Br⁻ + TiCl⁺ ion-pair channel of gas-phase TiClBr under electron impact / ωB97M-V//ωB97X-D3(BJ) (remark: not checked against measurements) / thermodynamic threshold energy at 0 K 7.97 eV
OH-terminated α-cristobalite SiO₂(101) with 4.9 single Si-OH groups per nm², band of the C-O stretch of CO bonded to Mo (the higher in wavenumber of 2 such; one mode per cell) at the reacting site after the step Mo(CO)6 → Mo(CO)5* + CO, lateral cell size 1.6 nm² / PBEsol (remark: such values missed their lab check in r2SCAN+rVV10; the product may have lower forms) / harm. freq. 2096 cm^-1
IrTa (space group Pmma, orthorhombic), r2SCAN-relaxed structure, b < c < a / LAK + Boltzmann transport with a constant mean free path (remark: the same calculation in r2SCAN missed its lab check; a component's sign depends on the scattering that is assumed) / ordinary Hall coefficient for B ∥ a and ωcτ ≪ 1 at 295 K (RH < 0 for electrons) -0.263 ×10⁻¹⁰ m³/C / ordinary RH (B ∥ b, B → 0, 295 K) 0.325 ×10⁻¹⁰ m³/C / low-field ordinary Hall coeff. (295 K, B ∥ c, n-type negative) 0.587 ×10⁻¹⁰ m³/C / orientationally averaged weak-field ordinary Hall coefficient at 295 K 0.216 ×10⁻¹⁰ m³/C
CH₃C/t-MoSi₂(112), Si-terminated surface, simulation cell of 1.24 nm² in the surface plane / rev-vdW-DF2 (remark: lies above a mixture of thinner and denser layers in rev-vdW-DF2) / work function at a coverage of 4.0 per nm² 3.98 eV / mean Bader charge per adsorbate at 4.0 per nm² -1.65 e
(001)Si/SiO₂ structure (model no. 3), O atom (bonded to 2 Si at 1.62 to 1.64 Å with an angle of 131°; 3.9 Å from the defect's centre; 1.7 Å into the Si from the interface) at a regular Si-Si bond with added H (charge 0; spin moment 1 μB; 0.5 Å into the Si from the interface) in a stack / PBEsol ΔSCF on HSE06 geometries (remark: atoms' shifts narrowly missed their lab check; one small model of the interface; the mean of any spin-split line; the passivant doesn't stay bonded at the defect; the named bond stays whole, and another breaks) / O 1s CLS vs. the same atom with the defect absent 0.02 eV
a CuInP2S6-type monolayer of CuInP2S6, at -2% biaxial strain, relaxed from a polar start, dipole pointing up / LDA (remark: not checked against measurements) / lattice constant 5.866 Å / vertical centre-to-centre distance between the highest and lowest atoms 3.36 Å / 2D sheet polarization normal to the plane (positive toward the top) 3.510 pC/m / step in the planar-averaged electrostatic potential, upper vacuum minus lower 0.396 V / mean in-plane 2D stress (positive if tensile) -2.35 N/m
amorphous In-Zn oxide (In:Zn = 1:3), O atom (neighbours Zn at 1.98 Å (which has 3 O), Zn at 2.06 Å (4 O), In at 2.16 Å (5 O), Zn at 2.21 Å (4 O); 1.69 Å from the defect) at an O vacancy (charge +1; the missing O was bonded to 1 In and 3 Zn; nearest metals Zn at 1.6 Å, In at 2.1 Å, Zn at 2.1 Å, Zn at 2.5 Å and Zn at 3.1 Å) / r2SCAN (remark: a learned potential made the glass; it may ionize in a larger cell; this form is never the stable one in HSE06) / spin-up minus spin-down s-electron count in the atomic PAW sphere 0.007 electrons / α minus β p-electron population in the atom's PAW sphere 0.046 electrons
gaseous Ge(OH)4, name: tetrahydroxygermane / r2SCAN-D4//ωB97X-D3(BJ) (remark: not checked against measurements) / VIE 10.92 eV / adiabatic ionization potential 10.54 eV / EA (adiabatic) 0.15 eV / vertical detachment energy (VDE) of the anion 2.09 eV